According to r2SCAN+rVV10, the reaction Cl* + AlMe2* → AlMe2Cl (ligand's removal by a reducing agent's fragment; following AlMe2Cl → AlMe2* + Cl*; the grafted Al is bonded to three Rh of the surface) on Rh(111) surface, no adsorbates or surface termination groups (periodic surface cell, 0.99 nm²) (remark: not checked against measurements; r2SCAN+rVV10's magnetism here may be an artefact) has a reaction energy with products at infinite separation of 2.58 eV, a ΔEr to the adsorbed product state, prior to desorption of 0.12 eV and an energy required to desorb the gaseous product of 2.46 eV.